Computed values

Compound; Symmetry; System; Functional; Result
MgTiAg4; Cmmm; -; DFT (LDA); D(E) averaged from about 0.2 eV below to about 0.2 eV above E_F 0.464 states/eV per atom
YNi₂Ga; P6₃/mmc; biaxially strained by -3% in the (0001) plane; DFT-PBEsol; "D(E) averaged from about 0.2 eV below to about 0.2 eV above E_F 0.578 states/eV per atom; strain energy per atom 25.71 meV per atom; average in-plane stress (tensile positive) -8.483 GPa"
NiCu₃Al₃; R3m; -; HISS; D(E) averaged from about 0.2 eV below to about 0.2 eV above E_F 0.254 states/eV per atom
Ca₂Co₃Zn; R3̄m; -; DFT-PBEsol; "D(E) averaged from about 0.2 eV below to about 0.2 eV above E_F 0.757 states/eV per atom; near-E_F spin polarization -48.54 %; largest single-site spin moment (m_max) 1.221 μB"
MgAg₃; Pmmn; -; DFT-r2SCAN; D(E) averaged from about 0.2 eV below to about 0.2 eV above E_F 0.256 states/eV per atom
SnC; P2₁/m; at 2.5 gigapascals; TM; D(E) averaged from about 0.2 eV below to about 0.2 eV above E_F 0.306 states/eV per atom
HfCoNiSi₃; R3m; biaxially strained by +0.5% in the (0001) plane; DFT (LDA); D(E) averaged from about 0.2 eV below to about 0.2 eV above E_F 0.360 states/eV per atom
Ti₄Mo₃; Cm; at 5 gigapascals; DFT-r2SCAN; D(E) averaged from about 0.2 eV below to about 0.2 eV above E_F 1.066 states/eV per atom
CuZnAs; P6₃mc; -; revTPSS; D(E) averaged from about 0.2 eV below to about 0.2 eV above E_F 0.087 states/eV per atom
Fe₆SiN₂; P3̄1m; at 15 gigapascals; DFT-PBEsol; "D(E) averaged from about 0.2 eV below to about 0.2 eV above E_F 0.918 states/eV per atom; near-E_F spin polarization -41.19 %; largest single-site spin moment (m_max) 1.217 μB"
AlW₅; C2/m; -; DFT-r2SCAN; "D(E) averaged from about 0.2 eV below to about 0.2 eV above E_F 0.501 states/eV per atom; arithmetic mean of the Voigt and Reuss shear moduli 130.2 GPa; Young's modulus (Voigt–Reuss–Hill average) 336.5 GPa; Hill-averaged Poisson ratio 0.292; polycrystalline P-wave velocity 5.156 km s⁻¹; v_t (polycrystal) 2.795 km s⁻¹"
TiPt₂Al₄; R3̄m; biaxially strained by +1.5% in the (112̄0) plane; DFT-r2SCAN; "D(E) averaged from about 0.2 eV below to about 0.2 eV above E_F 0.444 states/eV per atom; near-E_F spin polarization 56.02 %; largest single-site spin moment (m_max) 0.742 μB; strain energy per atom 4.672 meV per atom; average in-plane stress (tensile positive) 3.503 GPa"
Zr2ScCo3; Immm; -; DFT-r2SCAN; D(E) averaged from about 0.2 eV below to about 0.2 eV above E_F 0.737 states/eV per atom
Mo₄AlSn; I422; -; DFT-PBEsol; "D(E) averaged from about 0.2 eV below to about 0.2 eV above E_F 0.914 states/eV per atom; arithmetic mean of the Voigt and Reuss shear moduli 39.96 GPa; Young's modulus (Voigt–Reuss–Hill average) 111.4 GPa; single-crystal elastic constant C11 216.2 GPa; single-crystal elastic constant C12 200.3 GPa; single-crystal elastic constant C13 111.1 GPa"
CrB-type ScSi; Cmcm; +3% biaxial strain in the (100) plane; vdW-DF3-opt1; "D(E) averaged from about 0.2 eV below to about 0.2 eV above E_F 0.612 states/eV per atom; average Fermi velocity 3.802 10⁵ m/s"
LaCo₂Ga₂; P4/nmm; -; r2SCAN+rVV10; D(E) averaged from about 0.2 eV below to about 0.2 eV above E_F 0.613 states/eV per atom
NiAl₃; Pmmm; -; DFT (LDA); "D(E) averaged from about 0.2 eV below to about 0.2 eV above E_F 0.403 states/eV per atom; average Fermi velocity 7.370 10⁵ m/s"
Cr₂Co; Fd3̄m; at the lattice parameters of Cr₂Ru; DFT (LDA); "D(E) averaged from about 0.2 eV below to about 0.2 eV above E_F 1.218 states/eV per atom; near-E_F spin polarization -0.21 %; largest single-site spin moment (m_max) 0.195 μB"
VBr₂Cl; Ama2; -; DFT (LDA); "D(E) averaged from about 0.2 eV below to about 0.2 eV above E_F 0.786 states/eV per atom; near-E_F spin polarization 78.35 %; largest single-site spin moment (m_max) 1.497 μB"
RuFe₂ZnC; P4/mmm; at 10 gigapascals; TM; "D(E) averaged from about 0.2 eV below to about 0.2 eV above E_F 0.614 states/eV per atom; near-E_F spin polarization -49.22 %; largest single-site spin moment (m_max) 1.896 μB"
ordered Ba₀.₅Sr₀.₅PtPb₃; Amm2; -; DFT-r2SCAN; D(E) averaged from about 0.2 eV below to about 0.2 eV above E_F 0.409 states/eV per atom
MnCoZn2; I4/mmm; at 3 GPa; DFT-HSE06; "D(E) averaged from about 0.2 eV below to about 0.2 eV above E_F 0.225 states/eV per atom; near-E_F spin polarization 10.20 %; largest single-site spin moment (m_max) 3.907 μB"
Co4AuSn5; P4/mmm; on the lattice of Co4AuGa5; WC; "D(E) averaged from about 0.2 eV below to about 0.2 eV above E_F 0.627 states/eV per atom; largest single-site spin moment (m_max) 0.000 μB"
Pd4Cu5; Immm; -; rVV10; D(E) averaged from about 0.2 eV below to about 0.2 eV above E_F 0.492 states/eV per atom
Zr₃Ga₃Al₂; Pmmm; biaxially strained by -0.75% in the (100) plane; r2SCAN-L; "D(E) averaged from about 0.2 eV below to about 0.2 eV above E_F 0.485 states/eV per atom; strain energy per atom 1.859 meV per atom; average in-plane stress (tensile positive) -1.405 GPa"
NiPdSi2; P4mm; -; DFT-PBEsol; "D(E) averaged from about 0.2 eV below to about 0.2 eV above E_F 0.286 states/eV per atom; average Fermi velocity 6.380 10⁵ m/s"
YMgAl₄; F4̄3m; -; HSE12s; D(E) averaged from about 0.2 eV below to about 0.2 eV above E_F 0.503 states/eV per atom
V₂Sn; I4/mmm; -; WC; "D(E) averaged from about 0.2 eV below to about 0.2 eV above E_F 0.702 states/eV per atom; average Fermi velocity 3.146 10⁵ m/s"
NbRu₂Al; P4/mmm; biaxially strained by -1.5% in the (100) plane; AM05; "D(E) averaged from about 0.2 eV below to about 0.2 eV above E_F 0.305 states/eV per atom; average Fermi velocity 4.514 10⁵ m/s; strain energy per atom 9.784 meV per atom; average in-plane stress (tensile positive) -7.055 GPa"
Ti2PdNi3Al2; P3m1; -; DFT-HSE06; D(E) averaged from about 0.2 eV below to about 0.2 eV above E_F 0.492 states/eV per atom
GaBiSe₂Te; P3m1; biaxially strained by +1.6% in the (0001) plane; DFT (LDA); "D(E) averaged from about 0.2 eV below to about 0.2 eV above E_F 0.109 states/eV per atom; strain energy per atom 3.606 meV per atom; average in-plane stress (tensile positive) 1.431 GPa"
Zr3AlO; Cmcm; +1.5% biaxial strain in the (001) plane, other dimensions held; DFT-r2SCAN; "D(E) averaged from about 0.2 eV below to about 0.2 eV above E_F 0.518 states/eV per atom; strain energy per atom 7.705 meV per atom; average in-plane stress (tensile positive) 4.642 GPa"